According to ωB97M-V//r2SCAN+rVV10, the ligand transfer F* + Hacac → acac* + HF, which hands acac to a top Mg atom (originally bonded to 5 F) on MgF$_2$(110) slab (1.58 nm² supercell) (remark: r2SCAN+rVV10 missed its lab check on barriers; a lower path may exist; no saddle was found; the product has a lower form) has a reaction barrier with respect to the adsorbed reactant of 2.33 eV.